First-principles data

transition-state theory on r2SCAN+rVV10 run on α-cristobalite SiO2 cut along the (101) plane and hydroxylated to 4.9 Q³ Si–OH groups per nm², etch step (*O)3SiBr + HCl(g) → (*O)2SiBrCl + *OH (HCl breaking the Si-O back bond), 1.63 nm² surface cell (remark: this method missed its lab check on barriers) finished: log10 of the rate constant of crossing the barrier in s⁻¹ (from the adsorbed state, 25 °C) = -20.2, log10 of the rate constant of crossing the barrier in s⁻¹ (from the adsorbed state, 250 °C) = -6.4, log10 of the rate constant of crossing the barrier in s⁻¹ (from the adsorbed state, 600 °C) = 0.9
HSE06 run on zinc blende GaAs (F-43m, #216), defect pair of a Sn substitutional on Ga and a S substitutional on As, ground-state structure at each charge state q (remark: the pair may not be bound) finished: transition level above valence band (+2/0) = 0.86 eV, pressure coefficient of the transition level's height above the valence band (+2/0) = -2 meV/GPa, pressure coefficient of the transition level's depth below the conduction band (+2/0) = 119 meV/GPa